oxygen vacancy, low-density amorphous InGaZnO4, 5.24 g/cc, sample of 29 electron-trapping sites, Fermi energy at the conduction band edge by HSE06 (relaxed in HSE06) (remark: a learned potential made the glass; not checked against measurements) => proportion of sites with equilibrium charge state +2 34 %
O vacancy in amorphous In–Hf–O with a cation ratio In:Hf of 5:1, sample of 20 electron-trapping sites, Fermi energy at the conduction band edge by HISS (remark: a learned potential made the glass; not checked against measurements) => proportion of sites with equilibrium charge state +2 65 %, proportion of sites with equilibrium charge state 0 35 %